DFT results

SiH2Cl adsorbed on Co/Si-terminated CoSi(100) precovered with 3.4 CH2CHCH2 per nm², 1.17 nm² cell by r2SCAN+rVV10//rev-vdW-DF2 (remark: the same calculation in rev-vdW-DF2 missed its lab check on clean surfaces; the layer rearranges into a higher form than its reference, and a lower one may exist; the slab's lower magnetic state isn't used) => energy of formation from SiH4(g), HCl(g) and H2(g) -2.36 eV, adsorption energy penalty vs. the clean surface (positive = weaker binding) 0.18 eV